{"compound": "tin-doped 2H-WSe2 (P63/mmc) at a doping level of 6.7×10²⁰ atoms/cm³ (4.17% W-site substitution)", "system": "bulk layered crystal, neutral dopants (q = 0) in a periodic array, cell vectors fixed at the undoped r2SCAN+rVV10 lattice, site symmetry -6m2, no spin-orbit interaction", "method": "r²SCAN on r²SCAN+rVV10 geometries", "remark": "not checked against measurements; another form is close in energy, and other methods may prefer it", "height of the conduction valley at 0.25 of the K-to-H distance above the conduction band minimum in the pristine host [eV]": 0.255, "change on doping in the energy of the conduction valley at 0.25 of the way from K to H relative to the band edge [eV]": -0.036, "E_VBM − Ev(K) in the undoped host [eV]": 0.225}